Computed values

crystal; space group; system; method; remark; magnetic moment [μB/atom]
Ir₁₂FeCo₂; I4/m, no. 87; -; DFT-PBEsol; -; 0.34
TiTa4Fe5; P4/mmm; -; PBEsol+SOC; -; 0.28
AlMn; P4/mmm, no. 123; +2.4% biaxial strain in the (001) plane; DFT (r2SCAN); not the ground state; 0.00
Mn2NiZn3; P4/mmm; -; BLYP; -; 0.94